Computed values

* a-Ga2O3, reaction Ga-O + HBr → Ga-Br + H-O of one molecule with one Ga-O bond, one bond chosen as representative, 2.01 Å long, coordination 6 O at the attacked Ga and 3 Ga at the leaving O, angles to the bond at that O 112° and 136°: PBE0-D3(BJ) on r2SCAN+rVV10 geometries (remark: a learned potential made the glass) calculated Γ-point band gap of the cell before the molecule is introduced 4.58 eV